Calculated properties

With HSE, we obtain for V_Si near the polar-face nitrided SiO₂–4H-SiC interface (3.2 Å into the 4H-SiC from interface 1, the Si face, (0001), of 4H-SiC against nitrided SiO2, at a site bonded to 4 C) (remark: one site in one model; one charge is only metastable; this method missed its lab check) an ε(-3/-4) − E_VBM, 4H-SiC of 3.24 eV, a -3/-4 transition level below the CBM of 4H-SiC of -0.11 eV, a defect level (-3/-4) above E_V of a-SiO₂ of 5.76 eV and a thermodynamic transition level (-3/-4), energy below the conduction band minimum of amorphous SiO₂ of 1.71 eV.